Simulation summary

crystal, space group, system, functional, remark, result
clean (0001) surface of β-Si3N4, -, "F atom (bonded to C; F-C 1.33 Å; one of 6 alike) of intact adsorbed octafluorocyclobutane, at a coverage of 0.67/nm²", PBEsol ΔSCF on r²SCAN+rVV10 geometries, "its lab check passed, but had no case like this; the surface is metastable, as it has a lower form; at best metastable, as a reacted form is lower; less sure, as electrons probably drifted into a level that the hole pulls down", "core-level F 1s binding energy (from the vacuum level of the adsorbate-free surface, calibrated to one measured line) 694.53 eV"
rock salt MgO, -, "complex of a hydrogen interstitial and a fluorine-on-oxygen substitution, charge 0, C3v symmetry, local vibrational mode: the highest of 2, 2-fold degenerate", r2SCAN meta-GGA, -, isotope shift of the harmonic wavenumber (D in place of the defect's H) -458.5 cm-1; harmonic H/D wavenumber ratio (D in place of the defect's H) 1.392
hydroxylated monoclinic HfO2 (-111) facet with 2.3 terminal OH and 2.3 μ-OH groups per nm², -, "C atom (in C12H30N4W; bonded to 3 H and C; 2.4 Å above the adsorbate-free surface's top heavy atom; one of 3 alike) of reacted W(NtBu)2(NMe2)2 (turned into C12H31N4OW (with OH from the slab, on Hf and O)), at a coverage of 0.57/nm²", HSE06 ΔSCF on r²SCAN+rVV10 geometries, "its lab check passed, but had no case like this; other products may be lower", "core-level C 1s binding energy (from the vacuum level of the adsorbate-free surface, calibrated to one measured line) 289.33 eV"
"initially bare Mo(110), then modified (added S: 10.7 per nm²)", -, "recoil ejection of S from the surface, kick along the outward normal to the S atom, which has 3 S-Mo bonds to the surface and is outermost, 0.84 nm² cell at 0 K", r²SCAN molecular dynamics, "this method missed its lab check on differences between elements' cohesive energies; from the kinematics of one elastic head-on hit from behind, so not a sputtering threshold", minimum He ion energy to give the threshold recoil 13.7 eV; minimum Ne ion energy to give the threshold recoil 5.71 eV; minimum Ar ion energy to give the threshold recoil 5.48 eV; minimum Kr ion energy to give the threshold recoil 6.76 eV; minimum Xe ion energy to give the threshold recoil 8.58 eV; minimum electron energy to give the threshold recoil 73.8 keV
"dissociation of adsorbed Si2Cl6 into adsorbed SiCl2SiCl3 and adsorbed Cl on Ni-terminated δ-Ni2Si(100), axes ordered b < a < c, at a CH2CHCH2 precoverage of 1.9 nm⁻²", -, surface cell area 1.05 nm², harmonic transition-state theory on rev-vdW-DF2, "this method missed its lab check on clean surfaces' barriers; any barrier to entering the layer is left out; the saddle is mainly another motion than the bond's breaking; may be too fast, as any rise to the separated fragments isn't counted", "log10 of the reaction probability per collision from the gas (300 °C, if the layer doesn't block it) -0.1"
Sc, P63/mmc, "cleavage on the (10-11) plane, cut between atomic planes 2.10 Å apart", r2SCAN meta-GGA, "a lower, probably false magnetic state was set aside", "rigid separation energy (at a rigid opening of 1.05 Å) 0.906 J/m²; rigid separation energy (at a rigid opening of 1.4 Å) 1.292 J/m²; rigid separation energy (at a rigid opening of 1.9 Å) 1.754 J/m²; rigid separation energy (at a rigid opening of 2.6 Å) 2.205 J/m²; rigid separation energy (at a rigid opening of 3.6 Å) 2.531 J/m²; rigid separation energy (rigidly separated, far apart) 2.701 J/m²"
HfF4(100), -, "ligand transfer F* + AlCl(CH3)2 → Cl* + AlF(CH3)2, which hands Cl to a top Hf atom (originally bonded to 6 F; already with 1 Cl in place of as many F), 1.52 nm² cell", transition-state theory on RPBE//r²SCAN+rVV10, r2SCAN+rVV10 missed its lab check on barriers; a higher saddle may lie on the way; a lower path may exist; the products lie above the transition state; the saddle may be that of another motion, "log10 of the rate constant of crossing the barrier in s⁻¹ (from the adsorbed state, 150 °C) 6.2; log10 of the rate constant of crossing the barrier in s⁻¹ (from the adsorbed state, 250 °C) 7.5; log10 of the rate constant of crossing the barrier in s⁻¹ (from the adsorbed state, 350 °C) 8.5"
amorphous Ga-Zn oxide (Ga:Zn = 1:1), -, "O atom (neighbours Ga at 1.85 Å (which has 4 O), Ga at 1.92 Å (4 O), Ga at 2.01 Å (5 O), Zn at 2.22 Å (4 O); 2.58 Å from the defect) at an O vacancy (charge +2; the missing O was bonded to 1 Ga and 3 Zn; nearest metals Ga at 2.1 Å, Zn at 2.2 Å, Zn at 2.2 Å, Zn at 2.2 Å and Ga at 3.0 Å)", LAK with a full core hole on r²SCAN geometries, such values missed their lab check; a learned potential made the glass; includes a lasting rearrangement of the glass, shift of the onset of the O K-edge absorption (relative to the same atom without the defect) 0.12 eV; shift of the centroid of the O K-edge absorption (relative to the same atom without the defect) -0.56 eV
"germanium (110) surface, fully hydrogen-terminated with one H per top Ge atom, after adsorbing 2.2 HCl per nm²", -, "reaction HCl(g) → HCl(surface, split or whole), 1.36 nm² surface cell", RPA@PBEsol//r²SCAN+rVV10, "r2SCAN+rVV10 missed its lab check on metals; a rebuilt layer, which a real surface needn't reach", mean reaction energy (from zero up to this coverage) -0.18 eV
reaction (CH3)2NNH2* → N(CH3)2* + NH2* on Rh(111) precovered with 1.9 (MeCp) per nm², -, surface cell area 1.57 nm², harmonic transition-state theory on rev-vdW-DF2, "this method missed its lab check on clean surfaces' barriers; any barrier to entering the layer is left out; may be too fast, as any rise to the separated fragments isn't counted", "log10 of the reaction probability per collision from the gas (300 °C, if the layer doesn't block it) 0.0"
one adsorbed Ge atom on an Mg(0001) substrate, -, -, transition-state theory on r²SCAN+rVV10, this method missed its lab check on barriers, rate per path of hopping in the easiest direction (25 °C) 9.7e+10 s⁻¹
reaction Ni(tmeda)Cl2* → Ni(tmeda)Cl* + Cl* on Ni/Si-terminated NiSi(111) precovered with 5.2 CH3 per nm², -, "1.54 nm² cell, tmeda: tetramethylethylenediamine", RPBE//rev-vdW-DF2, "DFT didn't follow the whole path; may be bound too weakly, as this method favours another spin; it binds differently on the clean surface", "energy of the transition state less that on the clean surface, both relative to the gas 2.66 eV"
α-cristobalite SiO2(101) with 4.9 single silanols per nm², -, "reaction Ga-O-H* + LaCp3 → Ga-O-La(C5H5)2* + CpH (next cycle's ligand exchange; following O-H* + GaMe3 → O-GaMe2* + CH4 and then O-GaMe2* + H2O → O-GaMe(OH)* + CH4 and then O-GaMe(OH)* + H2O → O-Ga(OH)2* + CH4; the grafted Ga is bonded to one O and one OH of the surface), 1.63 nm² cell", HSE06-D3(BJ)//r²SCAN+rVV10, the reference surface relaxed to a lower form; the starting fragment isn't quite the equation's, "lowest unoccupied level of the slab (after the step, with any gaseous product gone, relative to vacuum) -1.66 eV"
"W at the Cu(111)‖3C-SiC(111) coincidence interface, SiC being Si-terminated", -, "0.72 nm² of interface per solute atom, surface cell ratio 13:9, relative rotation 13.9°, residual SiC strain -1.4% / -1.4%", RPBE, "the same calculation in r2SCAN missed its lab check; an idealized interface, with no sites tried inside the SiC; the conductor would break within itself first; includes a transfer of charge that parted faces wouldn't have", Rice-Wang change in the work of separation per solute atom (negative if embrittling) (solute on the SiC fracture surface) 1.23 eV
HCOOH* → HCOO* + H* on Ir(211) at a MeCp precoverage of 1.6 nm⁻², -, surface cell area 1.82 nm², optB88-vdW//rev-vdW-DF2, the same calculation in rev-vdW-DF2 missed its lab check on clean surfaces' barriers, activation barrier from the adsorbed reactant 0.18 eV; reverse activation barrier from the separately adsorbed products 1.39 eV
product complex (PC) for the ligand exchange HfCl4(g) + In(CH3)3(g) → Hf(CH3)Cl3(g) + In(CH3)2Cl(g), -, S = 0, ωB97X-D3(BJ), -, Hf-Cl distance (bond that the reaction breaks) 2.56 Å; Hf-Cl Mayer bond order (bond that the reaction breaks) 0.59; In-C distance (bond that the reaction breaks) 4.36 Å; In-C Mayer bond order (bond that the reaction breaks) 0.00; Hf-C distance (bond that the reaction forms) 2.17 Å; Hf-C Mayer bond order (bond that the reaction forms) 1.15